OsMg$_3$H$_6$ (Cc) / DFT-r2SCAN / theoretical density 4.30 g/cm3 / decomposition energy (negative if stable) 29 meV per atom / cohesion energy 3.06 eV atom⁻¹
ScTiPt2In (P42/mnm) / DFT-r2SCAN / theoretical density 11.05 g/cm3 / decomposition energy (negative if stable) 16 meV per atom / cohesion energy 5.50 eV atom⁻¹ / DOS at the Fermi level 0.60 per eV per atom